First-principles data

compound & system & functional & remark & energy of the unreacted molecule adjacent to the bond vs. the isolated molecule and guest-free glass [eV] \\
\hline
hydrogenated amorphous silicon carbonitride (SiCN:H) with 39% H (modelled as Si36N22C28H54) & reaction Si-CH3 + H2S → Si-SH + CH4 of one molecule with one Si-CH3 bond, at one 1.85 Å bond picked as typical, with the attacked Si bonded to 1 H, 2 N and 1 C, and the leaving C to 3 H and 1 Si at angles of 110°, 111° and 111° to the bond & PBE0-D3(BJ) on r²SCAN+rVV10 geometries & not checked against measurements; the glass is a bond-switching model & -0.49 \\
Si28B6P4O75 model of BPSG with three B and two P for every 14 Si & reaction Si-O + H2O → Si-OH + H-O of one molecule with one Si-O bond, at one 1.62 Å bond picked for a low transition state, with the attacked Si bonded to 4 O, and the leaving O to 2 Si at an angle of 144° to the bond & PBE0-D3(BJ) on r²SCAN+rVV10 geometries & not checked against measurements; the glass is a bond-switching model & -0.44 \\
amorphous Sc2O3 & reaction Sc-O + H2O → Sc-OH + H-O of one molecule with one Sc-O bond, at one 2.11 Å bond picked for a low transition state and for a low product, with the attacked Sc bonded to 6 O, and the leaving O to 4 Sc at angles of 101°, 104° and 113° to the bond & r²SCAN+rVV10 & not checked against measurements; a learned potential made the glass; the search is unsure in glasses with a metal & -0.75 \\
amorphous SiOCN with 11% H (modelled as Si40O40N18C10H14) & reaction Si-C + H2O → Si-OH + H-C of one molecule with one Si-C bond, at one 1.86 Å bond picked as typical, with the attacked Si bonded to 2 O, 1 N and 1 C, and the leaving C to 2 H and 2 Si at angles of 109°, 110° and 112° to the bond & rev-vdW-DF2 on r²SCAN+rVV10 geometries & not checked against measurements; the glass is a bond-switching model & -0.73 \\
low-k organosilicate glass (SiCOH) with a 2:3 CH3:Si ratio (Si27C18O45H54 supercell) & reaction Si-CH3 + H2S → Si-SH + CH4 of one molecule with one Si-CH3 bond, at one 1.83 Å bond picked for a low transition state, with the attacked Si bonded to 3 O and 1 C, and the leaving C to 3 H and 1 Si at angles of 111°, 111° and 111° to the bond & rev-vdW-DF2 on r²SCAN+rVV10 geometries & not checked against measurements; the glass is a bond-switching model & -0.11 \\
amorphous Al2SiO5 & reaction Si-O + NH3 → Si-NH2 + H-O of one molecule with one Si-O bond, at one 1.57 Å bond picked as typical, with the attacked Si bonded to 4 O, and the leaving O to 1 Si and 1 Al at an angle of 162° to the bond & r²SCAN+rVV10 & not checked against measurements; a learned potential made the glass; other bonds change too; the search is unsure in glasses with a metal & -1.79 \\
amorphous SiO2 & reaction Si-O + CH3OH → Si-OCH3 + H-O of one molecule with one Si-O bond, at one 1.61 Å bond picked as typical, with the attacked Si bonded to 4 O, and the leaving O to 2 Si at an angle of 158° to the bond & r²SCAN on r²SCAN+rVV10 geometries & not checked against measurements; a learned potential made the glass & 0.02 \\
amorphous phase of La2Si2O7 & reaction Si-O + H2O → Si-OH + H-O of one molecule with one Si-O bond, at one 1.59 Å bond picked for a low transition state, with the attacked Si bonded to 4 O, and the leaving O to 1 Si and 2 La at angles of 105° and 141° to the bond & rev-vdW-DF2 on r²SCAN+rVV10 geometries & not checked against measurements; a learned potential made the glass; other bonds change too; the search is unsure in glasses with a metal & -0.52 \\
hydrogenated amorphous silicon (a-Si:H) containing 10% hydrogen (H12Si108 supercell) & reaction Si-Si + HF → Si-F + H-Si of one molecule with one Si-Si bond, at one 2.49 Å bond picked for a low transition state, with the attacked Si bonded to 4 Si, and the leaving Si to 4 Si at angles of 82°, 111° and 132° to the bond & rev-vdW-DF2 on r²SCAN+rVV10 geometries & not checked against measurements; a learned potential made the glass; some cells of the glass have a lower form & -0.17 \\
amorphous Si42C10O64 cell representing H-free SiOC with 9 at.% C & reaction Si-O + H2 → Si-H + H-O of one molecule with one Si-O bond, at one 1.68 Å bond picked for a low product, with the attacked Si bonded to 3 O and 1 C, and the leaving O to 2 Si at an angle of 125° to the bond & r²SCAN+rVV10 & not checked against measurements; the glass is a bond-switching model & -0.12 \\
a-SiBCN containing 8 at.% H (Si28B24N54C8H10 cell) & reaction Si-N + H2O → Si-OH + H-N of one molecule with one Si-N bond, at one 1.84 Å bond picked for a low transition state, with the attacked Si bonded to 4 N, and the leaving N to 3 Si at angles of 108° and 129° to the bond & PBE0-D3(BJ) on r²SCAN+rVV10 geometries & not checked against measurements; the glass is a bond-switching model; this glass's gap and easiest reactions may be those of defects & -0.83 \\
amorphous SiN:H network in which H makes up 20% of the atoms (Si44N62H26 cell) & reaction Si-H + CH3OH → Si-OCH3 + H2 of one molecule with one Si-H bond, at one 1.47 Å bond picked for a low transition state, with the attacked Si bonded to 1 H and 3 N, and the leaving H to 1 Si & PBE0-D3(BJ) on r²SCAN+rVV10 geometries & not checked against measurements; the glass is a bond-switching model & -0.94 \\
amorphous MgSiO3 & reaction Mg-O + HF → Mg-F + H-O of one molecule with one Mg-O bond, at one 3.05 Å bond picked as typical, with the attacked Mg bonded to 5 O, and the leaving O to 2 Si at angles of 77° and 149° to the bond & rev-vdW-DF2 on r²SCAN+rVV10 geometries & not checked against measurements; a learned potential made the glass; other bonds change too; the search is unsure in glasses with a metal; counted from a lower form of the glass & -0.47 \\
amorphous organosilicate dielectric (SiCOH) containing one -CH3 group per silicon atom (simulated as Si22C22O33H66) & reaction Si-O + HBr → Si-Br + H-O of one molecule with one Si-O bond, at one 1.63 Å bond picked as typical, with the attacked Si bonded to 3 O and 1 C, and the leaving O to 2 Si at an angle of 133° to the bond & PBE0-D3(BJ) on r²SCAN+rVV10 geometries & not checked against measurements; the glass is a bond-switching model & 0.04 \\
amorphous HfAl2O5 & reaction Al-O + NH3 → Al-NH2 + H-O of one molecule with one Al-O bond, at one 1.83 Å bond picked for a low transition state and for a low product, with the attacked Al bonded to 4 O, and the leaving O to 2 Al and 1 Hf at angles of 109° and 132° to the bond & r²SCAN on r²SCAN+rVV10 geometries & not checked against measurements; a learned potential made the glass; other bonds change too; the search is unsure in glasses with a metal & 0.68 \\
a-SiOₓ (x = 1.5, Si44O66 model) & reaction Si-O + HF → Si-F + H-O of one molecule with one Si-O bond, at one 1.64 Å bond picked as typical, with the attacked Si bonded to 4 O, and the leaving O to 2 Si at an angle of 124° to the bond & PBE0-D3(BJ) on r²SCAN+rVV10 geometries & not checked against measurements; the glass is a bond-switching model & -0.43 \\